Simulation summary

1. beta-Ga2O3 (C2/m), C at the O position (C_O), charge +1, spin 1/2, on the O site with 3 Ga at a mean 1.87 Å, about Cs symmetry, nucleus: Ga with 3 O at 1.83 to 1.91 Å and 1 C at 1.97 Å, 1.97 Å from the atom with the most spin, mean of 2 alike: r²SCAN on HSE06 geometries (remark: this charge is never the stable one; the isotropic part lacks core polarization; in a test radical the isotropic part was over 25% off the all-electron value) isotropic ⁶⁹Ga hyperfine coupling a -27.1 MHz, axial ⁶⁹Ga hyperfine coupling b (A∥ = a + 2b) 10.0 MHz
2. wurtzite GaN, H–P complex (H_i–P_N), charge 0, spin 1/2, about Cs symmetry, nucleus: Ga with 3 N at 1.92 to 1.94 Å, 1 H at 2.09 Å and 1 P at 2.24 Å, 2.09 Å from the atom with the most spin: DFT-HSE06 (remark: this charge is never the stable one; the isotropic part lacks core polarization) isotropic ⁶⁹Ga hyperfine coupling a 147 MHz, axial ⁶⁹Ga hyperfine coupling b (A∥ = a + 2b) 11.8 MHz
3. InGaZnO4 (P2/m), Al on Ga's site next to Zn on Ga's site, Ga and Zn ordered in rows, charge 0, spin 1/2, about Cs symmetry, nucleus: Ga with 5 O at 1.88 to 2.19 Å, 4.06 Å from the atom with the most spin, mean of 2 alike: r²SCAN on HSE06 geometries (remark: the isotropic part lacks core polarization; in a test radical the isotropic part was over 25% off the all-electron value) isotropic ⁶⁹Ga hyperfine coupling a -4.60 MHz, axial ⁶⁹Ga hyperfine coupling b (A∥ = a + 2b) 0.21 MHz